Simulation summary

Within PBEsol + Boltzmann transport with a constant mean free path, anti-ThCr2Si2-type La$_2$BiO$_2$ (r2SCAN structure) (remark: not checked against measurements) is found to have an orbital magnetoresistance with the field perpendicular to the current (three-axis average, field × mean free path = 100 T nm) of 0.63 %, an orbital magnetoresistance with the field perpendicular to the current (three-axis average, field × mean free path = 1000 T nm) of 23 %, an ordinary (orbital) longitudinal magnetoresistance averaged over three axes at a field–mean-free-path product of 100 T nm of 0.26 % and an ordinary (orbital) longitudinal magnetoresistance averaged over three axes at a field–mean-free-path product of 1000 T nm of 5.5 %.
SiCl$_4$/Si(110):H, with each top-layer Si bonded to a single H (coverage 0.80 per nm², intact) was studied in RPBE-D3//r2SCAN+rVV10 (remark: not checked against measurements), where its E$_{ads}$ (negative for stable adsorption) equals -0.30 eV.
Within LAK on r2SCAN geometries, an O atom (bonded to 1 In and 3 Zn at 1.97 to 2.21 Å) in amorphous In-Zn-O with In:Zn = 1:3 (defect-free, quenched sample 1) (remark: such values missed their lab check; a learned potential made the glass) is found to have a NQCC C_Q for ¹⁷O of 2.87 MHz.
Within a collision-limit estimate on CCSD(T)//PBE0-D3(BJ), the gas-phase reaction GaH3(NMe3) → GaH3 + NMe3 (remark: not checked against measurements) is found to have a common logarithm of an upper bound on the high-pressure-limit rate constant in s⁻¹ at 200 °C of 5.2, a common logarithm of an upper bound on the high-pressure-limit rate constant in s⁻¹ at 300 °C of 7.3 and a common logarithm of an upper bound on the high-pressure-limit rate constant in s⁻¹ at 400 °C of 8.7.